Calculated properties

| crystal | system | functional | remark | reactive adsorption energy E$_{ads}$ vs. gas-phase adsorbate (more negative = stronger binding) [eV] |
|---|---|---|---|---|
| MoF$_6$ on aminated monoclinic HfO$_2$(001) bearing 3.8 nm⁻² bridging NH$_2$ and 3.8 nm⁻² bridging OH | coverage 0.95 per nm², reacted: split into MoF5 (on O) and F (on Hf), 1 Mo-F bond opened | r2SCAN+rVV10 | not checked against measurements; the surface is metastable, as it has a lower form; other products may be lower | -2.68 |
| CO$_2$ on a GaN(0001) slab with OH on three out of four top Ga atoms and H$_2$O on the others | coverage 0.95 per nm², reacted: CHO3 (with OH from the surface, on Ga) | RPBE-D3//r2SCAN+rVV10 | not checked against measurements; the slab has an unscreened polarization field; the surface is metastable, as it has a lower form; other products may be lower | -0.02 |
| O$_2$ adsorbed on H-terminated Ge(111), with one H on each top Ge atom | coverage 0.80 per nm², reacted: O2H (with H from the surface, on Ge) | ωB97M-V//r2SCAN+rVV10 | not checked against measurements; other products may be lower | -1.73 |
| O2 adsorbed on β-Si3N4(10-10) with 4.5 NH2 and 4.5 NH per nm² | coverage 0.76 per nm², reacted: split into O (on Si) and NOH2 (with NH2 from the surface, unbound), 1 O-O bond opened | RPBE-D3//r2SCAN+rVV10 | not checked against measurements; other products may be lower | -0.32 |
| SiH2(NHtBu)2 adsorbed on bare wurtzite ZnO(10-10) | coverage 0.54 per nm², reacted: split into SiC8H21N2 (on O and Zn) and H (on Zn), 1 Si-H bond opened | RPBE-D3//r2SCAN+rVV10 | not checked against measurements; other products may be lower | -3.16 |